Computed values

- ZrPt2Cu (space group I4/mmm): SevenNet-0 (machine-learned potential) bulk modulus 202 GPa
- NbWCN (space group Pm, monoclinic), (001) biaxial strain, ε = -0.5%: LAK density of states within about 0.2 eV of the Fermi level 0.281 states/eV per atom